DFT results

Within r²SCAN+rVV10, the band of the antisymmetric Mo-F stretch of F bonded to Mo (mixed with the wag of NH2 bonded to Si; motion of the slab's own bonds; 5 modes per cell) at the reacting site before the step N-MoF5* + NH3 → N-MoF4(NH2)* + HF (earlier: MoF6 binds at N-H and loses F as HF; one surface proton had also moved) on β-Si3N4(0001) with surface densities of 6.0 nm⁻² for NH2 and 6.0 nm⁻² for NH (1.5 nm² cell) (remark: such values missed their lab check in r2SCAN+rVV10; less sure, as it couples to atoms that were held) is found to have a lowest harmonic normal-mode frequency within the band of 526 cm^-1, a harmonic wave number of the uppermost mode in the band of 617 cm^-1, a harmonic vibrational wavenumber for light polarised along the surface normal of 570 cm^-1 and a harmonic vibrational wavenumber for polarisation in the surface plane of 547 cm^-1. Within r²SCAN+rVV10, phenol adsorbed on amorphous Al2O3 film surface with an areal OH density of 7.2/nm² (1.11 nm² cell) (remark: not checked against measurements; includes a surface proton's move; one patch of a glass that a learned potential made; the slab has a lower form) is found to have a molecular adsorption energy (negative if bound) of -1.33 eV. A vacancy of Ge next to interstitial H in rutile GeO2 [P42/mnm] (in its lowest form at each charge) was studied in HSE06 (remark: the supercell may bias an open shell's anisotropy; not checked against measurements), where its defect level E(-2/-3) − Ev, hydrostatic strain with ΔV/V₀ = -1.5% equals 1.775 eV, its defect level E(-2/-3) − Ev, hydrostatic strain with ΔV/V₀ = +1.5% equals 1.706 eV, its ε(-2/-3) − E_VBM at -2% biaxial (001) strain equals 1.806 eV, its ε(-2/-3) − E_VBM at +2% biaxial (001) strain equals 1.680 eV, its defect level E(-2/-3) − Ev in the most stable orientation, uniaxially stressed along [100] to -1% strain equals 1.763 eV and its defect level E(-2/-3) − Ev in the most stable orientation, uniaxially stressed along [100] to +1% strain equals 1.745 eV. polar o-phase HfO2 with Si on 6.25% of cation sites, the dopants occupying neighbouring cation planes one after another, perpendicular to the Pca2_1 c axis (stress-free, Hf30Si2O64 cell, uniform polarization reversal with the polar and spacer layers swapping roles) was studied in r²SCAN+rVV10 (remark: not checked against measurements), where its ΔE(reversed − initial), same dopant site occupancy equals -13.8 meV per formula unit and its ferroelectric polarization Ps along c, half of the total reversal 2P_s equals 45.9 μC cm⁻². Within HSE06 on r²SCAN geometries, an O atom (bonded to 1 In, 2 Ga and 1 Zn at 1.87 to 2.36 Å) in a-In–Ga–Zn–O with cation ratio In:Ga:Zn = 3:1:1 (defect-free, quenched sample 2) (remark: such values missed their lab check; a learned potential made the glass) is found to have a ¹⁷O quadrupolar coupling constant C_Q of 2.19 MHz. An O atom (bonded to 1 In and 3 Zn at 1.96 to 2.17 Å) in a-In–Ga–Zn–O with cation ratio In:Ga:Zn = 2:1:3 (defect-free, quenched sample 2) was studied in r²SCAN (remark: such values missed their lab check; a learned potential made the glass), where its ¹⁷O quadrupolar coupling constant C_Q equals -1.55 MHz and its asymmetry parameter η of the electric field gradient tensor equals 0.42. Within LAK on r²SCAN geometries, an In atom (bonded to 6 O; to 5 O without the defect; 2.73 Å from the defect) at interstitial H (charge -1; as a hydroxyl; nearest metals Zn at 2.6 Å, In at 2.7 Å, In at 2.7 Å, Ga at 3.0 Å and Ga at 3.3 Å) in low-density amorphous structure of InGaZnO4 at 5.24 grams per cubic centimetre (remark: such values missed their lab check, which had only other elements; a learned potential made the glass; metals trap two of the electrons, and in HSE06 such forms are almost never as stable as charge +1; includes a lasting rearrangement of the glass) is found to have a nuclear quadrupole interaction constant C_Q(¹¹⁵In) of 105 MHz. Within transition-state theory on ωB97M-V//PBE0-D3(BJ), the gas-phase reaction WO2Cl2 + H2 → WO2HCl + HCl (remark: not checked against measurements) is found to have a log10 of the effective first-order rate constant in s⁻¹ for 100 Pa of coreactant at 200 °C of -12.3, a log10 of the effective first-order rate constant in s⁻¹ for 100 Pa of coreactant at 300 °C of -9.5 and a log10 of the effective first-order rate constant in s⁻¹ for 100 Pa of coreactant at 400 °C of -7.5. a vacuum-separated ZrO2 (010) slab containing 6 cation layers and constructed from the monoclinic structure (space group P21/c) (with 1 H2O taken up on each face per 27 Å² cell) was studied in HSE06 on r²SCAN+rVV10 geometries (remark: this method missed its lab check; sensitive to the arrangement of H; the k-mesh can miss a band edge), where its ionization energy from the bulk VBM at the surface with the higher vacuum level equals 7.83 eV and its ionisation energy I from bulk Ev at the face with lower E_vac equals 7.56 eV. An O atom (bonded to 3 In and 1 Zn; 2.00 Å from the defect) at an O vacancy (charge +2; the missing O was bonded to 3 In and 1 Zn; nearest metals In at 2.1 Å, In at 2.2 Å, Zn at 2.3 Å, In at 2.7 Å and Zn at 3.2 Å) in amorphous oxide of In and Zn in the atomic ratio 2:1 was studied in HSE06 on r²SCAN geometries (remark: such values missed their lab check; a learned potential made the glass; includes a lasting rearrangement of the glass), where its ¹⁷O quadrupolar coupling constant C_Q equals -1.58 MHz. the fcc Cu(111) / Al3-terminated C15 Al2Ca(111) junction (listed from the bottom up, matched at 19:4 surface cells, strained by up to 1.2%, each crystal's close-packed rows turned from the last one's by 23°) was studied in r²SCAN (remark: an idealized interface; a layer is distorted or partly rebuilt), where its bottom Cu net Bader charge per unit interface area equals -8.7 e/nm² and its net Bader charge per area of the upper Al2Ca equals 8.7 e/nm². Within rev-vdW-DF2, H2_ads + F_ads -> HF_ads + H_ads on IrAl(110) (mixed Al/Ir-terminated) (remark: not checked against measurements) is found to have an energy change of the surface reaction, each species adsorbed on its own of -0.22 eV. Within RPBE//rev-vdW-DF2, SiF3N(CH3)2* dissociation to N(CH3)2* + SiF3* on Si-terminated TiSi2 (C54) (111) (remark: not checked against measurements) is found to have an energy change of the surface reaction, each species adsorbed on its own of 0.04 eV. Within r²SCAN+rVV10, an antiparallel bilayer of boron phosphide on MoS2 in AbA Ba stacking (sites lettered from the bottom, anions in capitals, strained to a common lattice) (remark: not checked against measurements) is found to have a VB edge position at K relative to E_vac on the upper side of -5.308 eV, a layer 1 contribution to the VBM (layers counted from the bottom) of 1 %, a layer 2 contribution to the VBM (layers counted from the bottom) of 99 %, a conduction band minimum at K relative to the top vacuum level of -4.334 eV, a share of the CBM partial charge density in layer 1 from the bottom of 100 % and a share of the CBM partial charge density in layer 2 from the bottom of 0.00 %. Within scalar-relativistic r²SCAN, a free pair of neutral beryllium and phosphorus atoms (lowest electronic state found, positive if the P end is positive) is found to have a dipole at 0.3 Å internuclear separation of 0.05 D, a dipole at 0.35 Å internuclear separation of 0.29 D, a dipole at 0.4 Å internuclear separation of 0.47 D, a dipole at 0.45 Å internuclear separation of 0.58 D, a dipole at 0.5 Å internuclear separation of 0.65 D and a dipole at 0.6 Å internuclear separation of 0.73 D. Within DD-PBE0 on HSE06 geometries, substitutional Cu on the Hf site (Cu_Hf) in monoclinic HfO2 (charge +1, spin 1, about C1 symmetry, nucleus: O with 3 Hf at 2.07 to 2.17 Å and 1 O at 2.30 Å, 4.97 Å from the atom with the most spin) (remark: a lower, rearranged state exists; the ground state is unsure) is found to have an isotropic part of the ¹⁷O hyperfine tensor of -21.2 MHz, an anisotropic part b of the ¹⁷O hyperfine interaction (A∥ = a_iso + 2b) of -19.8 MHz, an eQV_zz/h at the ¹⁷O nucleus of -3.23 MHz and a spin density integrated over the atom's Voronoi cell of 0.235 electrons. Within scalar-relativistic r²SCAN, a free pair of neutral hydrogen and germanium atoms (lowest electronic state found) is found to have a gap from the lowest to the next electron configuration found with the atoms 0.45 Å apart of 0.92 eV, a gap from the lowest to the next electron configuration found with the atoms 0.5 Å apart of 0.74 eV, a gap from the lowest to the next electron configuration found with the atoms 0.6 Å apart of 0.29 eV, a gap from the lowest to the next electron configuration found with the atoms 0.7 Å apart of 0.16 eV, a gap from the lowest to the next electron configuration found with the atoms 0.8 Å apart of 0.54 eV and a gap from the lowest to the next electron configuration found with the atoms 0.9 Å apart of 0.84 eV. Within a collision-limit estimate on r²SCAN-D4//PBE0-D3(BJ), the gas-phase reaction InMe2(nBu) → InMe2 + nBu (remark: not checked against measurements) is found to have a log10 of the upper limit to the high-pressure-limit rate constant (s⁻¹) at 200 °C of -4.8, a log10 of the upper limit to the high-pressure-limit rate constant (s⁻¹) at 300 °C of -0.5 and a log10 of the upper limit to the high-pressure-limit rate constant (s⁻¹) at 400 °C of 2.5. Within transition-state theory with Eckart tunneling on PW6B95-D3(BJ)//ωB97X-D3(BJ) (ωB97X-V for some structures), the addition reaction MoOF4 + CH3OH → Mo(CH3O)(OH)F4 in the gas phase (remark: not checked against measurements; may be far slower at low pressure) is found to have a log10 k_HPL at 100 °C (k in cm³/molecule/s) of -25.1, a log10 k_HPL at 200 °C (k in cm³/molecule/s) of -22.9, a log10 k_HPL at 300 °C (k in cm³/molecule/s) of -21.4 and a log10 k_HPL at 400 °C (k in cm³/molecule/s) of -20.3. Within GGA-PBEsol, polar orthorhombic (Pca21) Hf0.5Zr0.5O2 with Ti on 6.25% of the cation sites ((111) film at -1% biaxial strain, one quasi-random Hf15Zr15Ti2O64 cell) (remark: not checked against measurements) is found to have an εr^S (static, mean) of 25.3, a static dielectric constant normal to the film at fixed strain of 26.2, an average high-frequency dielectric constant ε∞ of 5.48, a static dielectric constant along the long a axis at fixed strain of 22.3, a static dielectric constant along b at fixed strain of 27.9 and a static k value along the polar c axis at fixed strain of 25.6. Within r²SCAN+rVV10, the reaction HfCp(OMe)3 → C8H13HfO3* + H* (by C-H scission; HfCp(OMe)3 = (cyclopentadienyl)trimethoxohafnium) at a full inhibitor layer of bis(dimethylamino)dimethylsilane (bound by SiMe2(NMe2)2 → SiC6H17N2* + ½ H2; 1.9 per nm²), less one molecule per cell, on bare ruthenium(0001) (1.57 nm² cell) is found to have a transition-state C–H distance (reacting atoms) of 1.46 Å, a transition-state H–Ru distance (reacting atoms) of 1.74 Å and a transition-state C–Ru distance (reacting atoms) of 2.17 Å. The reaction PH3(g) + H* → PH2* + H2(g) (exchange with a surface group; the two bonds swap partners) at a surface Ge atom next to Si on H-covered Si(001)-2×1 (2.36 nm² cell) was studied in r²SCAN+rVV10 (remark: not checked against measurements), where its pre-reaction adsorption energy, negative when bound equals -0.20 eV, its net reaction energy including product desorption, from separated reactants to separated products equals -0.30 eV, its product-complex energy relative to the separated reactants (products adsorbed, not yet desorbed) equals -0.33 eV and its E_des of the gaseous product equals 0.02 eV. Within B2GP-PLYP-D3(BJ)//ωB97X-D3(BJ), the dipolar dissociation (DD) channel e⁻ + IrHCl → Cl⁻ + [IrH]⁺ + e⁻ (gas phase) (remark: not checked against measurements) is found to have an Eth (thermochemical, 0 K) of 8.65 eV. Within HSE06 on r²SCAN geometries, an O atom (neighbours Ga at 1.86 Å (which has 5 O), Ga at 1.88 Å (6 O), In at 2.07 Å (4 O); 3.52 Å from the defect) at an O vacancy (charge 0; the missing O was bonded to 1 In and 3 Ga; nearest metals In at 1.5 Å, Ga at 1.6 Å, Ga at 2.7 Å, Ga at 2.7 Å and Ga at 3.1 Å) in amorphous oxide of In and Ga in the atomic ratio 1:1 (remark: such values missed their lab check; a learned potential made the glass; includes a lasting rearrangement of the glass) is found to have a ¹⁷O quadrupolar coupling constant C_Q of 4.43 MHz and an asymmetry parameter η of the electric field gradient tensor of 0.34.